Computed values

PBEsol gives CaNd$_3$ON$_3$ (space group P4/mmm) a f-electron excitation energy to the unoccupied bands in the Hubbard-I approximation of 4.7 eV.